- monoclinic FeNb2S6 (space group C2/m), isolated sheet, thickness 1 layer: r2SCAN+rVV10 mean nearest-neighbour (NN) spacing 2.353 Å, height difference Δz between the highest and lowest atoms 3.613 Å, lattice constant a 3.296 Å, unit-cell edge length b 17.59 Å
- Y4AgIn (space group P4/mmm): DFT (PBEsol) formation energy -0.28 eV atom⁻¹
- tetragonal CrTiV2(110) surface (space group P4/mmm), 4.1-Å-thick slab: r2SCAN meta-GGA work function 4.49 eV
- D024 TiPd3 (space group P63/mmc), Re substituting for Ti (site 2 of 2), 1 in 12: DFT (PBEsol) substitutional energy 4.10 eV
- Heusler HfPd2Sn(110) surface (space group Fm-3m), 4.6-Å-thick slab: DFT (PBEsol) (remark: doubtful: this method may have relaxed the cell to another structure than the given one) work function 4.37 eV
- monoclinic Cu2MgSSe3Si(010) surface (space group Cm), 7.9-Å-thick slab: r2SCAN meta-GGA calculated band gap 2.13 eV
- tetragonal Ge2Ti2W (space group P4/mbm), neutral H in an interstitial position, 30-atom cell, chemical potentials of the pure elements: PET-MAD-S 1.6 (machine-learned potential) formation energy -0.30 eV
- BaCaZnIn (space group F-43m): r2SCAN meta-GGA (remark: without LO-TO splitting) top zone-centre optical mode 132 cm^-1